Calculated properties

Zr-Pt-Zn compound ZrPtZn2 in No. 216 / LDA / volume 15.4 Å³ per atom
ordered SnS0.25Se0.5Te0.25 in No. 160 / r²SCAN / volume 28.3 Å³ per atom